Computed values

Calculations on Zr4Ni3PdSn4 [P-43m] with PET-OMat-S (machine-learned potential) yield a transverse speed of sound in a polycrystal of 2.904 km/s and an elastic Debye temperature of 354.9 K.
Calculations on Zr4Co4BiSb3 [P-43m, No. 215] with PET-OMat-S (machine-learned potential) yield a transverse speed of sound in a polycrystal of 3.029 km/s and an elastic Debye temperature of 373.1 K.